DFT results

Compound & Symmetry & System & Functional & Ionization potential [eV] \\
\hline
Sr4ZrTi3O12 & P4/mmm & (001) surface, ending in SrO over TiO2, SrO, TiO2, SrO and TiO2, from the bulk band edges & HSE & 4.47 \\